Simulation summary

Crystal  Space group  Theory  Effective mass of electrons normal to the (100) plane [m₀]  Effective mass of electrons along the crystallographic b axis [m₀]  Electron m* (∥ c) [m₀]
Cu2CdGeTe2S2  C2  DFT-r2SCAN  0.094  0.11  0.12